Mg solute at the Σ5(310)[001] STGB in fcc Cu, replacing Cu at the most compressed boundary site, coverage of one solute atom per 0.81 nm² / DFT (r2SCAN) (remark: this method missed its lab check) / dopant or impurity segregation energy, bulk Cu substitutional site as zero (negative if trapped): 0.05 eV